DFT results

DFT-r2SCAN predicts that a Ga atom (with a share of the trapped electrons; neighbours O at 1.90, 1.90 and 1.97 Å; nearest metal In at 2.71 Å; 1.44 Å from the defect) at an O vacancy with one H 2.1 Å away (charge -1; as H on metal; the missing O was bonded to 1 In and 2 Ga; the metals nearest to the vacant site are Ga at 1.4 Å, In at 1.7 Å, Ga at 2.5 Å, Ga at 3.4 Å and Ga at 3.4 Å) in amorphous indium gallium oxide with an atomic In:Ga ratio of 1:1 (remark: a learned potential made the glass; the structure isn't a minimum in HSE06; metals trap two of the electrons, and in HSE06 such forms are almost never as stable as charge +1) has a s-electron gain inside the atomic sphere vs. the same atom with no defect of 0.10.
DFT-r2SCAN gives a Ga atom (with a share of the trapped electrons; neighbours O at 1.93, 1.97 and 2.00 Å; nearest metal Ga at 3.08 Å; 2.16 Å from the defect) at interstitial H (charge -1; as a hydroxyl; nearest metals Ga at 2.2 Å, Ga at 2.3 Å, In at 2.7 Å, Ga at 3.3 Å and Ga at 3.6 Å) in amorphous indium gallium oxide with an atomic In:Ga ratio of 1:5 (remark: a learned potential made the glass; the structure isn't a minimum in HSE06; it may ionize in a larger cell; metals trap two of the electrons, and in HSE06 such forms are almost never as stable as charge +1) a s-electron gain inside the atomic sphere vs. the same atom with no defect of 0.23.
DFT-r2SCAN gives an In atom (with a share of the trapped electrons; neighbours O at 2.18, 2.20, 2.29, 2.33 and 2.41 Å; nearest metal In at 3.11 Å; 1.89 Å from the defect) at an O vacancy with one H 2.6 Å away (charge -1; as H on metal; the missing O was bonded to 2 In and 1 Zn; the metals nearest to the vacant site are In at 1.5 Å, In at 1.9 Å, Zn at 3.3 Å, Zn at 3.4 Å and Zn at 3.5 Å) in amorphous InGaZnO4 of low density (5.53 g/cm³) (remark: a learned potential made the glass; the structure isn't a minimum in HSE06; metals trap two of the electrons, and in HSE06 such forms are almost never as stable as charge +1) a s-electron gain inside the atomic sphere vs. the same atom with no defect of 0.07.
DFT-r2SCAN predicts that a Ga atom (with a share of the trapped electrons; neighbours O at 1.86, 1.90 and 1.94 Å; nearest metal Ga at 2.48 Å; 3.92 Å from the defect) at interstitial H (charge -1; as a hydroxyl; nearest metals Ga at 2.4 Å, Ga at 2.5 Å, Ga at 2.5 Å, Ga at 2.7 Å and Ga at 2.9 Å) in amorphous gallium zinc oxide with an atomic Ga:Zn ratio of 5:1 (remark: a learned potential made the glass; metals trap two of the electrons; includes a lasting rearrangement of the glass) has a s-electron gain inside the atomic sphere vs. the same atom with no defect of 0.09.